{"compound": "trigonal CdGa₂HfO₆(112̄0) surface", "space_group": "No. 164", "system": "6.8 Å slab", "method": "r2SCAN+D3(BJ)-ATM", "IP [eV]": 5.87}
{"compound": "In2Te3", "space_group": "R-3c", "system": "(10-11) surface, 9.2 Å film", "method": "HSE06", "remark": "doubtful: this k-mesh is coarse for a metal", "IP [eV]": 5.80}
{"compound": "tetragonal Rb₃Mn₂Br₇(1 0 0) surface", "space_group": "No. 139", "system": "7.9 Å slab", "method": "PBEsol", "remark": "not the ground state", "IP [eV]": 4.14}
{"compound": "tetragonal La₂Pd₂O₅(1 1 0) surface", "space_group": "No. 84", "system": "9.4 Å slab", "method": "r2SCAN", "IP [eV]": 3.40}
{"compound": "orthorhombic ordered Ga₀.₂Al₀.₈N(0 0 1) surface", "space_group": "No. 71", "system": "7.2 Å slab", "method": "LDA", "IP [eV]": 4.76}
{"compound": "ordered Ga₀.₂₅Al₀.₇₅P₀.₇₅As₀.₂₅", "system": "(112̄0) thin film, roughly 10 angstroms thick, using the ordered phase's crystallographic axes, outermost arsenic atoms replaced by nitrogen", "method": "optPBE-vdW", "IP [eV]": 5.75}
{"compound": "Hg2Zn3S2Te3", "space_group": "Imm2", "system": "(010) surface, 6.4 Å film", "method": "PBEsol", "IP [eV]": 4.72}
{"compound": "trigonal In₅AlAs₆(101̄0) surface", "space_group": "No. 157", "system": "19.1 Å slab", "method": "HSE06", "IP [eV]": 5.28}
{"compound": "orthorhombic Bi₂SSe₂(0 0 1) surface", "space_group": "No. 62", "system": "17.3 Å slab", "method": "MS0", "IP [eV]": 5.41}
{"compound": "tetragonal MgZn₂S₃(1 0 0) surface", "space_group": "No. 119", "system": "3.8 Å slab", "method": "HSE06@PBE", "IP [eV]": 7.11}
{"compound": "monoclinic VSn₃SSe₇", "space_group": "No. 6", "system": "ultrathin sheet, 2L", "method": "HSE06+D3(BJ)", "remark": "doubtful: this k-mesh is coarse for a metal", "IP [eV]": 6.36}
{"compound": "rhombohedral InGa₂B₂P₅(112̄0) surface", "space_group": "No. 160", "system": "3.6 Å slab", "method": "r2SCAN", "IP [eV]": 5.75}